Computed values

ordered PbS0.25Se0.5Te0.25 (P4/mmm), (001) in-plane biaxial strain of +0.5%; DFT-PBEsol; lowest Γ-point phonon frequency excluding acoustic modes (imaginary reported as negative) -52.30 cm^-1
HfTi2CuAu2Al3 (Amm2); DFT-PBEsol; lowest Γ-point phonon frequency excluding acoustic modes (imaginary reported as negative) 81.57 cm^-1
MoV2S6 (R-3), +2.4% uniaxial strain along [11-20]; r2SCAN+rVV10; lowest Γ-point phonon frequency excluding acoustic modes (imaginary reported as negative) -80.14 cm^-1
Ag3NbSe4 (P-43m); DFT-r2SCAN; lowest Γ-point phonon frequency excluding acoustic modes (imaginary reported as negative) 38.19 cm^-1; average lattice thermal conductivity at 300 K 1.955 W/(m·K); isotopically pure lattice thermal conductivity κ_pure at 300 K, averaged over x, y and z 1.961 W/(m·K)